Computed values

Ti5Si3 (pentatitanium trisilicide) (P63/mcm, no. 193), lanthanum diffusion via vacancies, on Ti's site, paired with a vacancy of Ti by r²SCAN => La magnetic moment at the saddle point 0 μB, relaxation volume ΔV_rel at the transition state 18.3 Å^3, d_min(La-Si) at the TS 2.77 Å, d_min(La-Ti) at the TS 2.96 Å
hexagonal molybdenum ditelluride, magnesium substitutional on molybdenum, in the growth that favours it most, with chemical potentials relative to the elements of -1.96 eV for Mg and -0.73 eV for Mo by r2SCAN+rVV10 with HSE06 band edges (remark: the defect may not keep this charge in a larger cell; not checked against measurements) => defect formation energy of the +2 charge state for EF at the valence band edge 3.26 eV
a-Si3N4 terminated by F (4.3 nm⁻²) and NH (4.3 nm⁻²), N atom (bonded to H and 2 C, and to Si of the surface; donating an H bond to N) of intact adsorbed HNMe2, coverage 0.86 per nm² by r2SCAN on r2SCAN+rVV10 geometries (remark: one small patch, and a learned potential made the glass; the surface is metastable, as it has a lower form) => ground-state Bader charge of N -1.31 e, Bader charge on N in the core-hole state, including the charge of the hole -1.26 e, adsorbate's uptake of Bader electrons in response to core ionisation (overstates the charge transfer) 0.18
gas-phase dissociative ionization e⁻ + CoCl2(thf) → CoCl(thf) + Cl⁺ + 2 e⁻, thf: tetrahydrofuran by PBE0-D3(BJ)//ωB97X-D3(BJ) (remark: not checked against measurements) => 0 K thermochemical limit for the reaction 16.87 eV
NiCl2(10-14) with a single extra NiCl2 formula unit, reaction Ni* + 2 Cl* + HNMe2(g) → NiCl(NMe2)(g) + HCl(g) at the added Ni atom (originally bonded to 4 Cl), 1.44 nm² cell by ωB97M-V//r2SCAN+rVV10 (remark: r2SCAN+rVV10 missed its lab check on which materials etch) => energy of the overall reaction per atom removed 2.33 eV
(001)-oriented polar orthorhombic HfO2 (space group Pca2_1) between short-circuited (110)-oriented molybdenum electrodes, 8 cation planes thick, bcc Mo strained to fit the film, abrupt single-domain model, polarization counted from cubic fluorite, polarized from bottom to top, with one O moved from the film's outermost layer into the electrode at the top interface, one per 79 Å², neutral cell, planes counted from the interface that the polarization points away from by r2SCAN+rVV10 (remark: not checked against measurements) => defect-induced band-edge shift in cation plane 7 (referenced to EF) -0.36 eV, defect-induced band-edge shift in cation plane 8 (referenced to EF) -0.15 eV
initially bare W(110), after adsorbing 4.7 I per nm², removal of one surface atom as WI4(g), 0.85 nm² cell by RPBE//r2SCAN+rVV10 (remark: not checked against measurements; an upper bound) => E_rem, lowest value among the sites found, any ligands sourced from the surface 8.98 eV
polar orthorhombic hafnium oxide (Pca21, no. 29), pair made of a silicon substitutional on hafnium and interstitial oxygen, charge -1, spin 1/2, about C1 symmetry, nucleus: Hf with 8 O at 2.08 to 2.36 Å, 2.13 Å from the atom with the most spin by r2SCAN on HSE06 geometries (remark: this charge is never the stable one; the electron may be partly the host's own) => Voronoi atomic spin population ρ -0.011 electrons
wurtzite AlN (P63mc), Na on Al's site, net spin 2 μB at charge 0 and 1 μB at charge -1, in a metastable form at charge -1 by DD-r2SCAN => ε(0/-) − Ev 1.92 eV, Ec − ε(0/-) 4.73 eV
bare tetragonal SrTiO3(001), TiO2-ended, ordered monolayer of the thiol C12H26S (R-SH → RS* + H*, R = dodecyl, H* on a surface anion) by BEEF-vdW on rev-vdW-DF2 geometries (remark: this kind of calculation missed its lab check; at one density or more, protons moved, so the layer isn't quite the equation's product) => surface coverage giving the lowest energy per molecule, out of 3.3 and 4.95 3.30 molecules/nm²
monoclinic gallium oxide, lithium substitutional on gallium, charge +1, spin 3/2, on the Ga site with 4 O at a mean 1.84 Å, about Cs symmetry, nucleus: Ga with 6 O at 1.93 to 2.06 Å, 4.39 Å from the atom with the most spin, mean of 2 alike by DD-PBE0 on HSE06 geometries (remark: the ground state is unsure; the isotropic part lacks core polarization) => A_iso(⁶⁹Ga) -18.9 MHz, axial hyperfine coupling constant b of ⁶⁹Ga (with A∥ = a + 2b) -0.21 MHz
WC (tungsten carbide) (P-6m2, no. 187), freestanding 3.03 nm (10-10) film, 24 atomic layers, unlike faces with the top one C-terminated by RPBE on rescaled r2SCAN geometries (remark: this method missed its lab check on elements' work functions) => average work function of the top and bottom surfaces 5.24 eV
individual Y atom on the (111) surface of Pd by r2SCAN+rVV10 (remark: this method missed its lab check on metal adatoms; the slab's magnetism may be an artefact) => adsorption energy referenced to the isolated gas-phase atom (negative if bound) -6.865 eV
polar o-HfO2 co-doped on the cation sublattice with Al (6.25%) and Ta (6.25%), clamped to the polar phase's (001) plane at +2% biaxial strain, in its own lowest orientation, one quasi-random Hf28Al2Ta2O64 cell by PBEsol (remark: not checked against measurements) => smallest of the three pseudocubic lattice parameters 4.932 Å, intermediate axis length of the pseudocubic unit cell 5.080 Å, length of the longest pseudocubic cell edge 5.334 Å
the reaction Ta(CH3)2(NH)Cl2* + H* → Ta(CH3)(NH)Cl2* + CH4* on N-terminated ε-TaN(10-11) by r2SCAN+rVV10//rev-vdW-DF2 (remark: this method puts whole depositions too far uphill) => ΔrE for separately adsorbed species -0.31 eV
amorphous 1:3:2 indium-gallium-zinc oxide, O atom (bonded to 2 In and 2 Zn; 3.70 Å from the defect) at an O vacancy (charge +2; the missing O was bonded to 1 In, 1 Ga and 2 Zn; nearest metals Ga at 2.0 Å, Zn at 2.1 Å, Zn at 2.5 Å, In at 2.7 Å and Ga at 3.5 Å) by r²SCAN (remark: not checked against measurements; a learned potential made the glass; includes a lasting rearrangement of the glass; without the cell's charged background, about 0.2 eV higher per unit of positive charge; with the core hole its sign may differ) => O 1s XPS binding energy shift (initial-state approximation) referenced to the mean of all O sites in the defect-free film 0.15 eV, O 1s binding energy shift in the initial-state approximation, relative to the same atom without the defect 0.01 eV
the reaction SiH3Cl* → SiH2Cl* + H* on Ni/Si-terminated NiSi(111) precovered with 6.9 Cl per nm², 1.16 nm² cell by harmonic transition-state theory on rev-vdW-DF2 (remark: this method missed its lab check on clean surfaces' barriers) => log10 of the rate constant of the forward reaction in s⁻¹ at 200 °C 5.6, log10 of the rate constant of the forward reaction in s⁻¹ at 300 °C 6.6, log10 of the rate constant of the forward reaction in s⁻¹ at 400 °C 7.3
polar o-ZrO2 co-doped on the cation sublattice with Al (6.25%) and Ta (6.25%), (001) film at -2% biaxial strain, one quasi-random Zr28Al2Ta2O64 cell, uniform polarization reversal with the polar and spacer layers swapping roles by r2SCAN+rVV10 => average relative displacement of anions and cations on polarization reversal 0.556 Å, effective charge per anion over the polarisation reversal path -2.05 e
4H-silicon carbide (P63mc, no. 186), ruthenium at an interstitial site, 4H polytype, charge -1, spin 1/2, about C1 symmetry, nucleus: C with 4 Si at 1.80 to 2.02 Å and 1 Ru at 2.17 Å, 2.17 Å from the atom with the most spin by r2SCAN on HSE06 geometries (remark: in a test radical the isotropic part was over 25% off the all-electron value) => isotropic HFCC for ¹³C 5.35 MHz, anisotropic ¹³C HFC A_aniso (A∥ = A_iso + 2A_aniso) 4.26 MHz
Al in place of Hf at the 180° domain wall on (010) in polar orthorhombic (Pca21) HfO2, with the tetragonal pattern kept and the polar layers in register, at +1% biaxial strain across the polar axis, charge -1, defect at (0, 0, 0) of the non-polar parent's cell, one defect per 53 Å² of wall, wall moving with oxygen staying in its cation tetrahedron by LDA on r2SCAN+rVV10 geometries (remark: not checked against measurements; uncorrected for its images' field, which can attract the wall) => overall activation energy for the domain wall to cross the defect, easier direction 0.700 eV, overall energy barrier for the domain wall to pass the defect, harder direction 0.700 eV
rupture of the Si-N bond between Si(NH2)2 and NH in ring Si(NH2)2NH(SiH2NH)3 (cluster model of silicon nitride) by HF with H3O⁺ in water, 3 further explicit waters, etchant at 1 mol/L, its parts already together, associative path by PBE0-D3(BJ)/SMD//B3LYP-D4 (remark: this method missed its lab check; another path, with a much lower barrier, may be taken instead; ωB97M-V's Si-N barriers are far below those from measured etch rates) => Gibbs free energy barrier at 25 °C (largest rise from the reactants or any preceding minimum) 43.5 kJ/mol, log10(k_Eyring/s⁻¹) per bond at 25 °C with 1 mol/L pre-associated etchant 5.2
diamond cubic silicon (Fd-3m, no. 227), bismuth–vacancy pair, charge +1, spin 1, about Cs symmetry, nucleus: Si with 4 Si at 2.36 to 2.37 Å, 3.83 Å from the atom with the most spin, mean of 2 alike by HSE06 (remark: the ground state is unsure) => Voronoi atomic spin population ρ 0.033 electrons, local s-channel spin population (PAW-sphere projection) 0.003 electrons, PAW-sphere p spin population of the atom 0.012 electrons, atomic d spin population ρd (PAW sphere) 0.001 electrons
Ge at the coincidence interface of Ru(0001) with Ti-terminated TiN(111), one solute atom per 1.01 nm², matched at 16:13 surface cells, rotated by 13.9°, TiN strained by 0.3% and 0.3% by RPBE (remark: the same calculation in r2SCAN missed its lab check; an idealized interface, with no sites tried inside the TiN; the conductor would break within itself first) => change in Griffith work of interfacial separation per solute atom (Rice-Wang, negative if embrittling), solute on the ruthenium fracture surface -0.91 eV
alpha-quartz silica (P3221, no. 154), pair made of a carbon substitutional on silicon and an oxygen vacancy, net spin 0 μB at charge 0 and 1 μB at charge -1, in a metastable form at charge -1 by r²SCAN (remark: one vibration describes it poorly; from an extrapolated curve; such values missed their lab check) => SHR in charge state -1, from the geometry of charge state 0 88
nitrogen vacancy near the interface of (0001)-oriented GaN with HfO2, 1.5 Å into the GaN from interface 1, the Ga face, (0001), of GaN against HfO2, total charge +2, reaction: H in the N vacancy → the vacancy + H on a nearby anion by r²SCAN (remark: one path at one site in one model; an end point may not be fully relaxed; the products have a lower arrangement; not checked against measurements) => reverse energy barrier 0.75 eV
C on Si's site near the interface of nitrided SiO2 on the polar faces of 4H-SiC, 5.8 Å into the 4H-SiC from interface 1, the Si face, (0001), of 4H-SiC against nitrided SiO2 by HISS (remark: one site in one model; shallow levels aren't counted) => lowest-formation-energy charge state with the Fermi level at the valence band edge of 4H-SiC 1 e, stable charge state at the CBM of 4H-SiC 0.00 e
amorphous 1:3:6 indium-gallium-zinc oxide, H atom (neighbours Ga at 1.61 Å (which has 3 O), Zn at 2.08 Å (4 O); nearest O at 2.59 and 2.67 Å) at an O vacancy holding one H (charge +1; as H on metal; the missing O was bonded to 2 Ga and 2 Zn; nearest metals Zn at 1.8 Å, Ga at 1.9 Å, Ga at 2.4 Å, Zn at 2.4 Å and Ga at 3.5 Å) by LAK on r2SCAN geometries (remark: such values missed their lab check, which had only other elements; a learned potential made the glass) => ²H QCC (C_Q) 0.068 MHz, electric field gradient asymmetry parameter 0.16
(0001) face of ruthenium with 25% of its hcp hollows filled by oxygen in a 2×2 superstructure, N atom (bonded to 2 C and Hf; N-C 1.40 to 1.46 Å, N-Hf 2.11 Å; one of 3 alike) of intact adsorbed Hf(NEt2)4, coverage 0.57 per nm² by r2SCAN on r2SCAN+rVV10 geometries => ground-state Bader charge of N -1.29 e, Bader charge on N in the core-hole state, including the charge of the hole -1.23 e, adsorbate's uptake of Bader electrons in response to core ionisation (overstates the charge transfer) 0.57
gaseous Os(cod)(acac)2, from the crystal with space group P21/c, 4 formula units per primitive cell, hypothetical packing copied from the Ru analogue by rev-vdW-DF2 => μ 2.13 D, average Os–O bond length 2.082 Å, average Os–C bond length 2.157 Å
bare GaN(10-10) surface, F atom (bonded to 2 Ga of the surface) of reacted NF3 (split into N2 (with N from the slab, on Ga) and 3 × F (on Ga)), coverage 1.01 per nm² by r2SCAN on r2SCAN+rVV10 geometries (remark: other products may be lower) => ground-state Bader charge of F -0.77 e, Bader charge on F in the core-hole state, including the charge of the hole -0.04 e, adsorbate's uptake of Bader electrons in response to core ionisation (overstates the charge transfer) 0.30
fluorinated wurtzite ZnO(10-10), with 11.9 F per nm², ligand transfer F* + BCl3 → Cl* + BFCl2, which hands Cl to a top Zn atom (originally bonded to 4 F and 1 O), 1.34 nm² cell by r2SCAN+rVV10 (remark: not checked against measurements; the surface is metastable, as it has a lower form) => E(most strongly bound state found) − E(separated reactants) -2.16 eV, ΔE_rxn from the most strongly bound state found to the separated products 1.01 eV
oxygen vacancy near the a-La2O3/a-HfO2 interface, 3.5 Å into the amorphous La2O3 from interface 1, at a site bonded to 4 La by HSE06 (remark: one site in one model) => integrated spin density in charge state +1 1 μB, shortest La···La separation across the vacancy, charge state +1 3.65 Å, Hirshfeld spin population of the most spin-polarized atom, La, charge state +1 0.30 μB